Simulation summary

We ran DFT (r2SCAN) on Si in Fd-3m (in tension along [100], other stresses relaxed) and found that its elastic strain energy per atom under a tensile strain of 15% is 193.8 meV atom⁻¹, its elastic strain energy per atom under a tensile strain of 17.5% is 261.5 meV atom⁻¹, its elastic strain energy per atom under a tensile strain of 20% is 337.2 meV atom⁻¹, its elastic strain energy per atom under a tensile strain of 22.5% is 419.1 meV atom⁻¹, its elastic strain energy per atom under a tensile strain of 25% is 505.0 meV atom⁻¹ and its elastic strain energy per atom under a tensile strain of 27.5% is 592.8 meV atom⁻¹.

When ZrB2 in P6/mmm (AlB2-type structure, in shear on (11-22) along [-1-123], other stresses relaxed) is calculated with DFT (r2SCAN), the energy increase ΔE relative to the unsheared crystal at 1.4% shear strain is 1.2 meV atom⁻¹, the energy increase ΔE relative to the unsheared crystal at 3.5% shear strain is 7.4 meV atom⁻¹, the energy increase ΔE relative to the unsheared crystal at 7% shear strain is 29.6 meV atom⁻¹, the energy increase ΔE relative to the unsheared crystal at 10.5% shear strain is 66.1 meV atom⁻¹, the energy increase ΔE relative to the unsheared crystal at 14% shear strain is 116.2 meV atom⁻¹ and the energy increase ΔE relative to the unsheared crystal at 17.5% shear strain is 178.9 meV atom⁻¹.

When an ordered alloy with Ge on 1 of 8 Al sites in AlN in P63mc (wurtzite structure, neutral Al7GeN8 cell of symmetry P3m1, in tension along [0001], other stresses relaxed) is calculated with DFT (r2SCAN) (remark: run without spin, though a magnetic state lies lower at the highest stress), the elastic strain energy per atom under a tensile strain of 1% is 0.9 meV atom⁻¹, the elastic strain energy per atom under a tensile strain of 2.5% is 5.5 meV atom⁻¹, the elastic strain energy per atom under a tensile strain of 5% is 22.2 meV atom⁻¹, the elastic strain energy per atom under a tensile strain of 7.5% is 50.1 meV atom⁻¹, the elastic strain energy per atom under a tensile strain of 10% is 88.2 meV atom⁻¹ and the elastic strain energy per atom under a tensile strain of 12.5% is 134.3 meV atom⁻¹.

We ran DFT (r2SCAN) on Mo in Im-3m (in tension along [111], other stresses relaxed) and found that its elastic strain energy per atom under a tensile strain of 1% is 1.3 meV atom⁻¹, its elastic strain energy per atom under a tensile strain of 2.5% is 7.7 meV atom⁻¹, its elastic strain energy per atom under a tensile strain of 5% is 29.2 meV atom⁻¹, its elastic strain energy per atom under a tensile strain of 7.5% is 61.8 meV atom⁻¹, its elastic strain energy per atom under a tensile strain of 10% is 103.2 meV atom⁻¹ and its elastic strain energy per atom under a tensile strain of 12.5% is 150.6 meV atom⁻¹.

We ran DFT (r2SCAN) on GaAs in F-43m (in shear on (001) along [100], other stresses relaxed) and found that its energy increase ΔE relative to the unsheared crystal at 1.4% shear strain is 0.8 meV atom⁻¹, its energy increase ΔE relative to the unsheared crystal at 3.5% shear strain is 5.2 meV atom⁻¹, its energy increase ΔE relative to the unsheared crystal at 7% shear strain is 20.9 meV atom⁻¹, its energy increase ΔE relative to the unsheared crystal at 10.5% shear strain is 46.6 meV atom⁻¹, its energy increase ΔE relative to the unsheared crystal at 14% shear strain is 82.2 meV atom⁻¹ and its energy increase ΔE relative to the unsheared crystal at 17.5% shear strain is 126.5 meV atom⁻¹.

We ran DFT (r2SCAN) on HfO2 in P2_1/c (baddeleyite structure, axes a < b < c, β = 100°, in tension along [101], other stresses relaxed) and found that its elastic strain energy per atom under a tensile strain of 1% is 0.9 meV atom⁻¹, its elastic strain energy per atom under a tensile strain of 2.5% is 5.4 meV atom⁻¹, its elastic strain energy per atom under a tensile strain of 3.8% is 11.5 meV atom⁻¹, its elastic strain energy per atom under a tensile strain of 4.4% is 15.1 meV atom⁻¹, its elastic strain energy per atom under a tensile strain of 5% is 19.1 meV atom⁻¹ and its elastic strain energy per atom under a tensile strain of 5.6% is 22.9 meV atom⁻¹.

We ran DFT (r2SCAN) on SiO2 in P3121 (α-quartz structure, in compression along [2-1-10], other stresses relaxed) and found that its deformation energy (0.8% compressive strain) is 0.2 meV atom⁻¹, its deformation energy (2% compressive strain) is 1.3 meV atom⁻¹, its deformation energy (4% compressive strain) is 5.1 meV atom⁻¹, its deformation energy (6% compressive strain) is 11.7 meV atom⁻¹, its deformation energy (8% compressive strain) is 21.4 meV atom⁻¹ and its deformation energy (10% compressive strain) is 34.1 meV atom⁻¹.

When SiC in P6_3mc (4H polytype, in biaxial tension in (10-10), equal strains in the plane, free along its normal) is calculated with DFT (r2SCAN), the E_strain at 12% biaxial strain is 416.0 meV atom⁻¹ and the E_strain at 14% biaxial strain is 540.0 meV atom⁻¹.

We ran DFT (r2SCAN) on ZrN in Fm-3m (in shear on (111) along [11-2], other stresses relaxed) (remark: past the first instability in r2SCAN) and found that its energy increase ΔE relative to the unsheared crystal at 28% shear strain is 449.4 meV atom⁻¹, its energy increase ΔE relative to the unsheared crystal at 31.5% shear strain is 543.9 meV atom⁻¹, its energy increase ΔE relative to the unsheared crystal at 35% shear strain is 642.5 meV atom⁻¹, its energy increase ΔE relative to the unsheared crystal at 38.5% shear strain is 741.7 meV atom⁻¹, its energy increase ΔE relative to the unsheared crystal at 42% shear strain is 843.9 meV atom⁻¹ and its energy increase ΔE relative to the unsheared crystal at 45.5% shear strain is 950.4 meV atom⁻¹.

We ran DFT (r2SCAN) on Au in Fm-3m (in shear on (001) along [100], other stresses relaxed) and found that its energy increase ΔE relative to the unsheared crystal at 7% shear strain is 4.9 meV atom⁻¹ and its energy increase ΔE relative to the unsheared crystal at 10.5% shear strain is 7.7 meV atom⁻¹.

When Al in Fm-3m (in tension along [110], other stresses relaxed) is calculated with DFT (r2SCAN), the elastic strain energy per atom under a tensile strain of 1% is 0.6 meV atom⁻¹, the elastic strain energy per atom under a tensile strain of 2.5% is 3.2 meV atom⁻¹, the elastic strain energy per atom under a tensile strain of 5% is 11.8 meV atom⁻¹, the elastic strain energy per atom under a tensile strain of 7.5% is 23.9 meV atom⁻¹, the elastic strain energy per atom under a tensile strain of 10% is 37.9 meV atom⁻¹ and the elastic strain energy per atom under a tensile strain of 12.5% is 52.3 meV atom⁻¹.

When Ir in Fm-3m (in biaxial tension in (100), equal strains in the plane, free along its normal) is calculated with DFT (r2SCAN) (remark: past the first instability in r2SCAN), the E_strain at 14% biaxial strain is 698.8 meV atom⁻¹.